{"compound": "Ag2HgGeTe4", "space_group": "I-4", "method": "r2SCAN+rVV10", "mean electron effective mass [m_e]": 0.03}